1. EtI adsorbed on bare Mo(110), undissociated, 0.89 molecules/nm²: vdW-DF2 (remark: at best metastable, as a reacted form is lower in r2SCAN+rVV10) shortest bond from adsorbate I to surface Mo 2.96 Å